Simulation summary

According to MACE-MPA-0 (machine-learned potential), Co₃GaAl₂ (P4/mmm, no. 123) has a formation energy from the elements of -0.50 eV per atom.

According to DFT (LDA), Mg3H4Si2O9 (P31m) (remark: doubtful: it includes the strain energy of another functional's geometry) has a formation energy from the elements of -2.52 eV per atom. In experiments on Mg3H4Si2O9 (clinochrysotile), the formation enthalpy is -2.5113 eV/atom.

At the DFT (LDA) level, a MnAu₃(100) slab (I4/mmm, no. 139) (film 4.0 angstroms in thickness) shows a vacuum work function of 5.08 eV.

According to MS-B86bl, a germanium-for-silicon substitution in YbOs₂Si₂ (I4/mmm, no. 139) (substitution level 1/10) has an average DOS within approximately ±0.4 eV of the Fermi level of 0.465 states/eV per atom.

According to DFT-r2SCAN, a neutral La vacancy (site 3 of 5) in La12Y3In (P4/mmm) (32-atom cell) (remark: doubtful: the cells may differ in a second way, such as a distortion that only some of them made, so their differences needn't come from the stated change) has a maximum atomic displacement in the host lattice of 1.155 Å.

According to MACE-MPA-0 (machine-learned potential), a CaMgIn(001) slab (Pnma, no. 62) (film 8.7 angstroms in thickness) has a surface formation energy of 0.70 J/m^2.

According to DFT-r2SCAN, a Fe₆PtPdNi₂(110) slab (P4mm, no. 99) (film 7.5 angstroms in thickness) has a magnetic moment of 2.04 μB per atom.

According to DFT-PBEsol, a neutral antimony vacancy (site 4 of 4) in a sheet of Sb₄SSeTe₄ (20-atom supercell, elemental reference states) (remark: doubtful) has a defect formation enthalpy ΔHf of 1.60 eV.

At the DFT-r2SCAN level, neutral scandium on the zinc site in Sc₂NiZn₃ (R3̄m, no. 166) (supercell size: 24 atoms) shows an average DOS within approximately ±0.4 eV of the Fermi level of 0.720 states/eV per atom.

At the DFT-HSE06 level, a BaSr₄Ca(110) slab (P4/mmm, no. 123) (film 13.3 angstroms in thickness) (remark: doubtful: the cells may differ in a second way, such as a distortion that only some of them made, so their differences needn't come from the stated change) shows a vacuum work function of 2.54 eV.

According to DFT-PBEsol, a neutral scandium vacancy (next to 1 As, 2 Bi and 3 Se) in Sc₄BiAsSe₂ (P2/m, no. 10) (32-atom supercell, elemental reference states) has a defect formation enthalpy ΔHf of 1.66 eV.

At the DFT-PBEsol level, PdFe₆ (C2/m, no. 12) shows a magnetic moment of 2.25 μB per atom.

At the MS1 level, Ti₅Se₄ (I4/m, no. 87) shows an average DOS within approximately ±0.4 eV of the Fermi level of 0.723 states/eV per atom.

According to DFT-r2SCAN, a boron-for-carbon substitution (next to 6 Nb) in Nb₃WAl₂C₂ (P3m1, no. 156) (substitution level 1/8) has a ΔE_sub of 0.39 eV.

According to DFT-r2SCAN, WO3 (P4/nmm) has a formation energy from the elements of -2.30 eV per atom. Experiment gives WO3 (monoclinic, P21/c) a formation enthalpy of -842.7 kJ/mol (298 K).

At the DFT-HSE06 level, a neutral arsenic vacancy (next to 3 Al and 1 Ga) in GaAl₃As₃Sb (P3m1, no. 156) (supercell size: 32 atoms) (remark: doubtful) shows a total magnetic moment per cell of 0.500 μB and a largest on-site spin moment of 0.040 μB.

According to DFT-PBEsol, Y₃MoC₃ (Cmcm, no. 63) has an average DOS within approximately ±0.4 eV of the Fermi level of 0.428 states/eV per atom, an arithmetic mean of the Voigt and Reuss shear moduli of 65.90 GPa, a Hill-averaged Young's modulus of 167.2 GPa and a Poisson's ratio νH in the Hill approximation of 0.269.

According to DFT-r2SCAN, Fe₃Pt (P6₃/mmc, no. 194) has a formation energy from the elements of -0.14 eV per atom.

At the DFT-r2SCAN level, a Pb₂SnSeTe₂(112̄0) slab (P3m1, no. 156) (film 4.4 angstroms in thickness) shows an ionization energy of 4.88 eV.

At the HSE06+D3(BJ) level, a hafnium-for-bismuth substitution in BiIn₃Se₆ (P2₁/m, no. 11) (substitution level 1/4) shows a computed largest spacing between adjacent energy levels near the Fermi level of 1.402 eV and a computed E_LUMO − E_HOMO of 0.000 eV.

At the rev-vdW-DF2 level, a (110)-oriented film of ScHf₃Pt₂ (thickness t ≈ 8 Å (ordered-cell indices)) shows a computed energy band gap of 0.00 eV.

At the PET-OMat-S+D3(BJ) (machine-learned potential) level, the (10-10) surface of ZrMoN2 (P31m) (15.1 Å film) shows a surface formation energy of 3.16 J/m^2.

According to optPBE-vdW, the (100) surface of RbLi2F3 (I4/mmm) (9.6 Å film) has an EA of 1.71 eV.

At the DFT-r2SCAN level, a gold-for-copper substitution (site 2 of 2) in Cu₃Sn (I4/mmm, no. 139) (substitution level 1/24) shows a cell parameter a of 3.904 Å, a lattice parameter c of 7.482 Å, a mean dopant-site bond length (CN = 12) of 2.782 Å and a relative change in mean atomic volume of 1.632 %.